compound; space group; functional; result
AgAl₂AsSe₂; I4̄m2; optB88-vdW; "shear modulus (VRH average) 20.56 GPa; Hill-averaged Young's modulus 55.05 GPa; elastic stiffness constant C11 99.39 GPa; elastic stiffness constant C12 24.30 GPa; elastic stiffness constant C13 45.36 GPa"
FeSi-type RuSi; P213; rVV10; mean atomic volume 13.5 Å³ per atom